[transition-state theory on optB88-vdW//r2SCAN+rVV10] clean (100) surface of TiN, reaction RuO4 → RuO3* + O* at a full inhibitor layer of butanal (bound by butanal → C4H7O* + ½ H2; 5.6 per nm²), 1.78 nm² supercell, gas pressure 10 Pa (remark: not checked against measurements; a higher saddle may lie on the way; each molecule is taken to wait as the bound ion; from a constrained structure, not a true saddle; its electronic state is in doubt; the inhibitors move aside, over an unknown barrier; the top may be a constrained point on the way into the layer; with estimated vibrations): log10 of the reaction probability per collision (250 °C) = -2.6
[transition-state theory on rev-vdW-DF2//r2SCAN+rVV10] a-MoO₃ surface (4.1 OH nm⁻²) representing the native oxide of molybdenum, reaction O-H* + Hf(NMe2)4 → O-Hf(NMe2)3* + HNMe2 (Hf(NMe2)4 = tetrakis(dimethylamido)hafnium), 1.46 nm² supercell, gas pressure 10 Pa (remark: this method missed its lab check on sticking probabilities; an upper limit; no saddle was found; one patch of a glass that a learned potential made; the path was followed in a higher electronic state): log10 of the reaction probability per collision (250 °C) = 0.0
[transition-state theory with Eckart tunneling on ωB97M-V//ωB97X-D3(BJ)] the gas-phase reaction MoO2Br2 + Si(OH)2(OSiH3)2 → MoO(OSi(OH)(OSiH3)2)(OH)Br2, second reactant: a molecular model of a geminal silanol; surface modeled: silica (remark: not checked against measurements): log10 of the reaction probability per collision (100 °C, high-pressure limit) = -16.2, log10 of the reaction probability per collision (200 °C, high-pressure limit) = -14.6, log10 of the reaction probability per collision (300 °C, high-pressure limit) = -13.5, log10 of the reaction probability per collision (400 °C, high-pressure limit) = -12.7
[transition-state theory with Eckart tunneling on ωB97M-V//ωB97X-D3(BJ)] reaction in which gaseous WF₆ and Al(N(CH₃)₂)3 swap ligands to produce gaseous W(N(CH₃)₂)F₅ and Al(N(CH₃)₂)2F (remark: not checked against measurements; overstated, as the saddle lies below the reactants): log10 of the reaction probability per collision (100 °C, high-pressure limit) = -5.6, log10 of the reaction probability per collision (200 °C, high-pressure limit) = -5.6, log10 of the reaction probability per collision (300 °C, high-pressure limit) = -5.5, log10 of the reaction probability per collision (400 °C, high-pressure limit) = -5.5
[transition-state theory on optB88-vdW//r2SCAN+rVV10] amorphous Ta₂O₅ surface bearing 4.7 OH groups per nm², reaction MoCl5 → MoCl4* + Cl* (with one of the surface's O pulled off it and onto the Mo in the product's settled form), 1.27 nm² supercell, gas pressure 10 Pa (remark: r2SCAN+rVV10 missed its lab check on sticking probabilities; a higher saddle may lie on the way; an upper limit; no saddle was found; one patch of a glass that a learned potential made; other bonds change too; the slab has a lower form): log10 of the reaction probability per collision (250 °C) = 0.0
[transition-state theory on optB88-vdW//r2SCAN+rVV10] clean (110) surface of molybdenum, reaction MoCl5 → MoCl4* + Cl* at a full inhibitor layer of pivalic acid (bound by tBuCOOH → C5H9O* + O* + ½ H2; 2.6 per nm²), less one molecule per cell,, 1.54 nm² supercell, gas pressure 10 Pa (remark: not checked against measurements; an upper limit; with estimated vibrations): log10 of the reaction probability per collision (400 °C) = 0.0
[transition-state theory on r2SCAN+rVV10] bare W(110), reaction SiH2I2 → SiH2I* + I* at a full inhibitor layer of aniline (bound by aniline → C6H6N* + ½ H2; 2.0 per nm²), less one molecule per cell,, 1.48 nm² cell, gas at 10 Pa (remark: not checked against measurements; an upper limit; with estimated vibrations): log10 of the reaction probability per collision (400 °C) = 0.0
[transition-state theory with Eckart tunneling on ωB97M-V//ωB97X-D3(BJ)] ZrF₄ + HCl → ZrClF₃ + HF (gas-phase protonolysis) (remark: this method missed its lab check on rates): log10 of the reaction probability per collision (100 °C, high-pressure limit) = -5.6, log10 of the reaction probability per collision (200 °C, high-pressure limit) = -5.1, log10 of the reaction probability per collision (300 °C, high-pressure limit) = -4.8, log10 of the reaction probability per collision (400 °C, high-pressure limit) = -4.6
[transition-state theory with Eckart tunneling on ωB97M-V//ωB97X-D3(BJ)] homogeneous gas reaction NbBr₅ + H → NbBr₄ + HBr (abstraction by H) (remark: not checked against measurements): log10 of the reaction probability per collision (100 °C, high-pressure limit) = -2.7, log10 of the reaction probability per collision (200 °C, high-pressure limit) = -2.4, log10 of the reaction probability per collision (300 °C, high-pressure limit) = -2.2, log10 of the reaction probability per collision (400 °C, high-pressure limit) = -2.0
[transition-state theory with Eckart tunneling on ωB97M-V//ωB97X-D3(BJ)] bimolecular gas-phase exchange SiH₂Cl₂ + AlCl₃ → SiHCl₃ + AlHCl₂ (remark: not checked against measurements): log10 of the reaction probability per collision (100 °C, high-pressure limit) = -14.7, log10 of the reaction probability per collision (200 °C, high-pressure limit) = -12.8, log10 of the reaction probability per collision (300 °C, high-pressure limit) = -11.6, log10 of the reaction probability per collision (400 °C, high-pressure limit) = -10.7
[transition-state theory on optB88-vdW//r2SCAN+rVV10] disordered RuO₂ layer on Ru(0001), with 3.8 OH per nm² (a model of ruthenium's native oxide), reaction OH* + AcOH → OAc* + H2O (AcOH = acetic acid), 1.57 nm² supercell, gas pressure 10 Pa (remark: r2SCAN+rVV10 missed its lab check on sticking probabilities; an upper limit; its electronic state is in doubt; no saddle was found; one patch of a glass that a learned potential made; the path is probably at a poor site): log10 of the reaction probability per collision (250 °C) = 0.0
[transition-state theory on HSE06-D3(BJ)//r2SCAN+rVV10] a-Si₃N₄ surface bearing 4.3 NH₂ groups and 4.3 NH groups per nm², reaction N-H* + MoCl5 → N-MoCl4* + HCl at a full inhibitor layer of benzoic acid (bound by PhCOOH + NH2* → C7H5O2* + NH3; 4.3 per nm²), 1.16 nm² supercell, gas pressure 10 Pa (remark: not checked against measurements; a higher saddle may lie on the way; an unconfirmed saddle; its edge-sharing tetrahedra may be unusually reactive; one patch of a glass that a learned potential made; the slab has a lower form; with estimated vibrations): log10 of the reaction probability per collision (400 °C) = -18.4
[transition-state theory with Eckart tunneling on ωB97M-V//ωB97X-D3(BJ)] the gas-phase oxidative addition Ir(acac)(cod) + H2 → IrH2(acac)(cod), acac: acetylacetonate, cod: 1,5-cyclooctadiene (remark: this method missed its lab check on rates; may be far slower at low pressure): log10 of the reaction probability per collision (100 °C, high-pressure limit) = -10.7, log10 of the reaction probability per collision (200 °C, high-pressure limit) = -9.1, log10 of the reaction probability per collision (300 °C, high-pressure limit) = -8.1, log10 of the reaction probability per collision (400 °C, high-pressure limit) = -7.4
[transition-state theory with Eckart tunneling on ωB97M-V//ωB97X-D3(BJ)] gas-phase reaction WF6 + cyclo[CH2SiH2CH2SiH2] → W(CH2SiH2CH2SiH2F)F5, second reactant: a molecular model of a carbosilane ring of two Si; surface modeled: a low-k organosilicate (remark: not checked against measurements): log10 of the reaction probability per collision (100 °C, high-pressure limit) = -26.0, log10 of the reaction probability per collision (200 °C, high-pressure limit) = -21.7, log10 of the reaction probability per collision (300 °C, high-pressure limit) = -18.9, log10 of the reaction probability per collision (400 °C, high-pressure limit) = -16.9
[transition-state theory on rev-vdW-DF2//r2SCAN+rVV10] bare Ru(0001), reaction MoO2Cl2 → MoO2Cl* + Cl* at a full inhibitor layer of bis(dimethylamino)dimethylsilane (bound by SiMe2(NMe2)2 → SiC6H17N2* + ½ H2; 1.9 per nm²), less one molecule per cell,, 1.57 nm² cell, gas at 10 Pa (remark: not checked against measurements; an upper limit; with estimated vibrations): log10 of the reaction probability per collision (400 °C) = 0.0
[transition-state theory with Eckart tunneling on ωB97M-V//ωB97X-D3(BJ)] gas-phase protolysis Ir(acac)(CO)2 + H2O2 → Ir(OOH)(CO)2 + Hacac, Hacac: acetylacetone (enol), acac: acetylacetonate (remark: this method missed its lab check on rates; part of the path wasn't followed, so the barrier may be higher): log10 of the reaction probability per collision (100 °C, high-pressure limit) = -13.1, log10 of the reaction probability per collision (200 °C, high-pressure limit) = -10.1, log10 of the reaction probability per collision (300 °C, high-pressure limit) = -8.9, log10 of the reaction probability per collision (400 °C, high-pressure limit) = -8.3
[transition-state theory on rev-vdW-DF2//r2SCAN+rVV10] SiOCH, modeled as methylated amorphous SiO₂ with 2.8 Si-CH₃ and 1.4 OH per nm², reaction [C4H9O3P]H* + HfCl4 → [C4H9O3P]HfCl3* + HCl at a full inhibitor layer of butylphosphonic acid (bound by BuPO3H2 + OH* → PC4H10O3* + H2O; 0.7 per nm²), 1.45 nm² supercell, gas pressure 10 Pa (remark: not checked against measurements; no saddle was found; one patch of a glass that a learned potential made; the products lie above the transition state; the slab may have a lower form; with estimated vibrations): log10 of the reaction probability per collision (250 °C) = 0.0
[transition-state theory with Eckart tunneling on ωB97M-V//ωB97X-D3(BJ)] the gas-phase silylation TaI5 + SiH4 → Ta(SiH3)I4 + HI (remark: not checked against measurements): log10 of the reaction probability per collision (100 °C, high-pressure limit) = -19.2, log10 of the reaction probability per collision (200 °C, high-pressure limit) = -16.0, log10 of the reaction probability per collision (300 °C, high-pressure limit) = -13.9, log10 of the reaction probability per collision (400 °C, high-pressure limit) = -12.3
[transition-state theory with Eckart tunneling on ωB97M-V//ωB97X-D3(BJ)] gas-phase reaction CH3CH2SH + cyclo[OSiH2OSiH2] → CH3CH2SSiH2OSiH2OH, second reactant: a molecular model of a siloxane ring of two Si; surface modeled: silica (remark: not checked against measurements): log10 of the reaction probability per collision (100 °C, high-pressure limit) = -16.7, log10 of the reaction probability per collision (200 °C, high-pressure limit) = -14.3, log10 of the reaction probability per collision (300 °C, high-pressure limit) = -12.8, log10 of the reaction probability per collision (400 °C, high-pressure limit) = -11.6
[transition-state theory with Eckart tunneling on ωB97M-V//ωB97X-D3(BJ)] gas-phase abstraction reaction of SiH₃N(CH₃)₂ with CH₃ to give SiH₂N(CH₃)₂ and CH₄: log10 of the reaction probability per collision (100 °C, high-pressure limit) = -7.6, log10 of the reaction probability per collision (200 °C, high-pressure limit) = -6.7, log10 of the reaction probability per collision (300 °C, high-pressure limit) = -6.1, log10 of the reaction probability per collision (400 °C, high-pressure limit) = -5.7
[transition-state theory with Eckart tunneling on ωB97M-V//ωB97X-D3(BJ)] gas-phase reaction CH3CH2SH + SiF(OSiH3)3 → HF + Si(OSiH3)3(SCH2CH3), second reactant: a molecular model of a fluoride; surface modeled: silica (remark: not checked against measurements): log10 of the reaction probability per collision (100 °C, high-pressure limit) = -29.3, log10 of the reaction probability per collision (200 °C, high-pressure limit) = -24.7, log10 of the reaction probability per collision (300 °C, high-pressure limit) = -21.6, log10 of the reaction probability per collision (400 °C, high-pressure limit) = -19.4
[transition-state theory with Eckart tunneling on ωB97M-V//ωB97X-D3(BJ)] gas-phase oxidative addition Mo(CH2CHCH2)Cp(CO) + Si2H6 → Mo(CH2CHCH2)(SiH3)2Cp(CO) (remark: this method missed its lab check on rates; part of the path wasn't followed, so the barrier may be higher; overstated, as the saddle lies below the reactants; may be far slower at low pressure): log10 of the reaction probability per collision (100 °C, high-pressure limit) = -6.1, log10 of the reaction probability per collision (200 °C, high-pressure limit) = -6.1, log10 of the reaction probability per collision (300 °C, high-pressure limit) = -6.1, log10 of the reaction probability per collision (400 °C, high-pressure limit) = -6.1
[transition-state theory on r2SCAN+rVV10] amorphous WO3 with 4.1 OH per nm² (a model of tungsten's native oxide), reaction Ru(cymene)(chd) → Ru(cymene)* + chd (Ru(cymene)(chd) = (1,3-cyclohexadiene)(p-cymene)ruthenium), 1.46 nm² cell, gas at 10 Pa (remark: this method missed its lab check on sticking probabilities; a lower path may exist; an upper limit; from a constrained structure, not a true saddle; one patch of a glass that a learned potential made; with estimated vibrations): log10 of the reaction probability per collision (250 °C) = -12.8
[transition-state theory with Eckart tunneling on ωB97M-V//ωB97X-D3(BJ)] the gas-phase protolysis SiHCl3 + HCOOH → SiCl3OCHO + H2 (remark: this method missed its lab check on rates): log10 of the reaction probability per collision (100 °C, high-pressure limit) = -18.9, log10 of the reaction probability per collision (200 °C, high-pressure limit) = -16.0, log10 of the reaction probability per collision (300 °C, high-pressure limit) = -14.1, log10 of the reaction probability per collision (400 °C, high-pressure limit) = -12.8